Computed values

When S2SeTeTi2 (No. 156) is calculated with rVV10, the formation energy is -1.14 eV per atom.
We ran PET-OMat-S (machine-learned potential) on BGaNSb (No. 156) and found that its formation energy is 0.11 eV per atom.